Task: estimate the hybrid DFT (HSE06) result for PbGe7 (P3m1, no. 156) (remark: doubtful: it includes the strain energy of another functional's geometry).
Answer: formation energy 0.13 eV/atom

Task: estimate the hybrid DFT (HSE06) result for GaIn5NP4As (R3, no. 146).
Answer: conduction-band effective mass 0.07 m_0

Task: estimate the DFT-LDA result for NbW3 (Fm-3m).
Answer: formation energy -0.08 eV/atom

Q: What does DFT (PBEsol) give for Zn5MgS3Se3 (P3m1, no. 156) ((0001) biaxial strain, ε∥ = +2.4%, ε⊥ = 0)?
A: The energy relative to the unstrained structure is 11.43 meV/atom and the average of the two in-plane principal stresses (tension taken as positive) is 3.394 GPa.

Task: estimate the DFT (r2SCAN) result for PtW (Pmma, no. 51).
Answer: ρ 20.55 g/cc, average distance from each atom to its closest neighbor 2.743 Å, a 4.492 Å, lattice constant b 2.743 Å, lattice constant c 4.968 Å and average W-site bond length (12 nearest neighbors) 2.788 Å

Q: What does DFT-LDA give for Ti4CuInN2 (P-6m2)?
A: The volume is 12.7 Å³/atom.

Task: estimate the PET-OMAD-S (machine-learned potential) result for MoTiSi (Fmmm, no. 69) (remark: without LO-TO splitting).
Answer: highest-frequency Γ mode without LO–TO splitting 461 cm⁻¹

Q: What does vdW-DF2 give for La4Se3SF4 (Fmm2, no. 42)?
A: The conduction-band effective mass is 0.52 m_0.

Task: estimate the DFT (r2SCAN) result for AlPtFeMn (F-43m, no. 216) (remark: doubtful: the run may have ended in a false, metastable or unconverged electronic or spin state).
Answer: volume 13.5 Å³/atom

Task: estimate the GAM result for barium metatantalate (P4/mmm, no. 123).
Answer: frequency of the lowest Γ-point optical mode (negative values denote imaginary frequencies) -186.1 cm⁻¹, mean electronic dielectric constant ε∞ 5.417, polarization-averaged long-wavelength refractive index 2.328 and linear birefringence (e-ray index minus o-ray index) -0.043

Q: What does HISS give for Mn3Nb2Ge (R-3m, no. 166)?
A: The N(E) within ~0.2 eV of EF is 0.392 states/eV per atom, the near-EF spin polarization is -3.68 % and the largest atomic spin magnetic moment is 4.189 μB.

Task: estimate the PBEsol+DMFT result for FeSc3O (Pm-3m, no. 221).
Answer: largest lasting magnetic moment of any d shell in the paramagnetic regime 1.827 μB, largest instantaneous d-electron local moment 2.386 μB and quasiparticle mass enhancement 3.428

Task: estimate the PET-OMat-S (machine-learned potential) result for AuRb3I2 (I4/mmm, no. 139).
Answer: polycrystalline shear modulus in the Voigt-Reuss-Hill approximation 4.61 GPa, E_Hill 11.69 GPa, single-crystal elastic constant C11 14.41 GPa, single-crystal elastic constant C12 8.62 GPa, single-crystal elastic constant C13 2.31 GPa and single-crystal elastic constant C33 19.84 GPa

Task: estimate the DFT (PBEsol) result for Ag4Zr2Se3S3 (Cm) (remark: without LO-TO splitting).
Answer: highest-frequency Γ mode without LO–TO splitting 347 cm⁻¹

Task: estimate the PET-MAD-S 1.6 (machine-learned potential) result for SnPtCd (F-43m, no. 216).
Answer: B0 98 GPa

Task: estimate the DFT-LDA result for RuV3 (Pm-3n, no. 223).
Answer: volume 12.8 Å³/atom

Q: What does DFT (PBEsol) give for K2PtSe2 (Cmc21) (on the lattice of K2PtS2)?
A: The computed energy band gap is 1.10 eV.

Task: estimate the TM result for SnInRhBa (R3m, no. 160).
Answer: N(E) within ~0.2 eV of EF 0.698 states/eV per atom and average band velocity magnitude at EF 4.247 10⁵ m/s

Q: What does hybrid DFT (HSE06) give for Be4Te3Se (Amm2, no. 38) (biaxially strained by +1% in the (010) plane)?
A: The a is 3.951 Å, the lattice constant b is 9.509 Å, the lattice constant c is 9.478 Å, the ρ is 4.643 g/cc, the average distance from each atom to its closest neighbor is 2.350 Å and the shortest Be–neighbor distance in the first coordination shell is 2.290 Å.

Q: What does DFT (r2SCAN) give for Ni6GeAs (P4/mmm, no. 123) (at the lattice parameters of Ni6SnAs)?
A: The N(E) within ~0.2 eV of EF is 0.695 states/eV per atom.

Q: What does RPA@r2SCAN give for RhKTe2 (R-3m, no. 166)?
A: The formation energy is -0.70 eV/atom.

Task: estimate the DFT-LDA result for PbCd3S4 (Pm-3m, no. 221).
Answer: volume 20.7 Å³/atom

Q: What does DD-r2SCANH give for MgS (P42/mnm)?
A: The computed energy band gap is 5.58 eV.

Task: estimate the DFT (PBEsol) result for rhombohedral perovskite AlBiO3 (biaxially strained by +2.4% in the (11-20) plane).
Answer: frequency of the lowest Γ-point optical mode (negative values denote imaginary frequencies) 72.01 cm⁻¹, mean electronic dielectric constant ε∞ 5.993 and polarization-averaged long-wavelength refractive index 2.448